Simulation summary

* Nb5Cr (space group Cmmm), Zr(Nb) center (site 2 of 3), doped with 5% zirconium: DFT-PBEsol near-Fermi-level density of states (DOS, window half-width ≈ 0.4 eV) 1.252 states/eV per atom
* IrSbAs (space group P21/c), (001) surface, 5.9 Å film: DFT-r2SCAN average nearest-neighbor distance ⟨d_NN⟩ 2.444 Å, extent of the slab's atomic coordinates along the surface normal 4.014 Å, minimum distance between any two atoms 2.349 Å
* Ta2MnFe (space group P4/mmm), (110) surface, 4.3 Å film: DFT-PBEsol net magnetic moment μ 0.00 μB/atom
* Cd2HgSeTe2 (space group C2), neutral V(Hg) center, 24-atom cell, chemical potentials of the pure elements: DFT (LDA) (remark: doubtful: it includes the strain energy of another functional's geometry) E_f 1.79 eV
* gurimite (Ba3V2O8), Lu(V) center, 1 out of 4: DFT-HSE06 (remark: doubtful: two programs disagree under PBEsol) calculated width of the largest electronic gap close to E_F 2.424 eV, largest single-site spin moment (m_max) 0.840 μB [experiment: undoped Ba3V2O8 (rhombohedral, R-3m): optical gap = 4.0 eV (fundamental absorption boundary, optical absorption)]
* BaPdGe (space group P213): DFT-r2SCAN volume 26.3 Å³/atom
* Rh3Ni (space group Pmmm): DFT-PBEsol enthalpy of formation 0.03 eV per atom
* AuNiBi2 (space group P-3m1): vdW-DF3-opt1 calculated E_gap 0.00 eV
* V2W2B3C (space group Cm): DFT (LDA) near-Fermi-level density of states (DOS, window half-width ≈ 0.4 eV) 0.473 states/eV per atom
* NaSrVF6 (space group P312), neutral vanadium self-interstitial, 27-atom cell, chemical potentials of the pure elements: DFT-PBEsol E_f 2.75 eV
* Sr2SnI6 (space group R-3m), neutral H(i) center, 36-atom cell, chemical potentials of the pure elements: DFT (LDA) (remark: doubtful: it includes the strain energy of another functional's geometry) E_f 1.67 eV
* Zr2C, thin film exposing the (001) face, film thickness ~9 Å: DFT-r2SCAN near-Fermi-level density of states (DOS, window half-width ≈ 0.2 eV) 0.538 states/eV per atom
* Ca5Ir3S9O3 (space group P-62m): DFT-HSE06 calculated E_gap 0.00 eV
* CsKCdPb (space group Ama2), Ba substituting for K, 25% Ba: DFT-HSE06 calculated width of the largest electronic gap close to E_F 0.391 eV, calculated HOMO-LUMO gap 0.000 eV
* Nb4InTe4Se4 (space group F-43m), neutral Nb vacancy, 52-atom cell: DFT-PBEsol (remark: doubtful: the cells may differ in a second way, such as a distortion that only some of them made, so their differences needn't come from the stated change) near-Fermi-level density of states (DOS, window half-width ≈ 0.4 eV) 0.576 states/eV per atom
* Sn2PtS6 (space group C2/m), sheet, 1 layer: rVV10 EA 5.08 eV